First-principles data

Q: What does rev-vdW-DF2 give for H$_2$ on the (111) surface of iridium precovered with 1.9 CH$_2$CHCH$_2$ species per nm² (1.03 nm² cell)?
A: The intra-adsorbate H–H bond length is 0.76 Å.